DFT results

compound	space group	method	result
Ca2Ir2Pt	Immm, no. 71	r²SCAN	C11 249 GPa; C12 133 GPa; C13 34.7 GPa; C22 314 GPa; C23 58.2 GPa; C33 152 GPa
Sr3Fe2SnO9	P-3m1, no. 164	r2SCAN+U	C11 289 GPa; C12 95.4 GPa; C13 94.7 GPa; C33 291 GPa; C44 93.7 GPa; C14 3.8 GPa